First-principles data

When Mg3WO6 (magnesium tungsten oxide) (P21/c, no. 14) is calculated with r2SCAN+rVV10, the density is 5.79 g/cm³, the energy above competing phases is 61 meV/atom and the cohesive energy is 5.86 eV/atom.
We ran r2SCAN meta-GGA on Ba8ZrTi7O24 (barium zirconium titanium oxide) (I4mm, no. 107) and found that its density is 6.01 g/cm³, its energy above competing phases is 5 meV/atom and its cohesive energy is 6.50 eV/atom.
We ran r2SCAN meta-GGA on intermetallic ZrNi5Zn7 (Imm2, no. 44) and found that its density is 8.24 g/cm³, its energy above competing phases is 32 meV/atom, its cohesive energy is 3.28 eV/atom and its states at Fermi level is 0.54 per eV per atom.
We ran r2SCAN meta-GGA on TlCuPS3 (P21/c, no. 14) and found that its density is 4.82 g/cm³, its energy above competing phases is -7 meV/atom and its cohesive energy is 3.47 eV/atom.
We ran r2SCAN meta-GGA on In3AsS2 (Immm, no. 71) and found that its density is 5.96 g/cm³, its energy above competing phases is 110 meV/atom, its cohesive energy is 3.14 eV/atom and its states at Fermi level is 0.26 per eV per atom.
We ran r2SCAN meta-GGA on intermetallic CuAu6In3 (R-3, no. 148) and found that its density is 13.96 g/cm³, its energy above competing phases is 33 meV/atom, its cohesive energy is 3.31 eV/atom and its states at Fermi level is 0.31 per eV per atom.
When Cr4SiS8 (F-43m, no. 216) is calculated with r2SCAN meta-GGA, the density is 3.41 g/cm³, the energy above competing phases is 47 meV/atom and the cohesive energy is 4.18 eV/atom.
When Sc5Ga2Sb (scandium gallium antimonide) (Cmcm, no. 63) is calculated with r2SCAN+rVV10, the density is 4.71 g/cm³, the energy above competing phases is -16 meV/atom, the cohesive energy is 4.51 eV/atom and the states at Fermi level is 0.48 per eV per atom.
We ran r2SCAN meta-GGA on Pb5Zr2Ti3O15 (Pmm2) and found that its density is 7.76 g/cm³, its energy above competing phases is 27 meV/atom and its cohesive energy is 5.88 eV/atom.
We ran r2SCAN meta-GGA on TlHf3N2 (thallium hafnium nitride) (P63/mmc, no. 194) and found that its density is 14.06 g/cm³, its energy above competing phases is 72 meV/atom, its cohesive energy is 6.39 eV/atom and its states at Fermi level is 0.44 per eV per atom.
We ran r2SCAN meta-GGA on CaZn5 (P6/mmm) and found that its density is 5.97 g/cm³, its energy above competing phases is -20 meV/atom, its cohesive energy is 1.84 eV/atom and its states at Fermi level is 0.31 per eV per atom.
We ran r2SCAN+rVV10 on α-quartz GeO2 (P3121) and found that its density is 4.39 g/cm³, its energy above competing phases is 102 meV/atom and its cohesive energy is 5.05 eV/atom. When it is measured, the density is 4.25 g/cm³ (hexagonal, 298 K) and the cohesive energy is 4.9094 eV per atom (hexagonal, 0 K).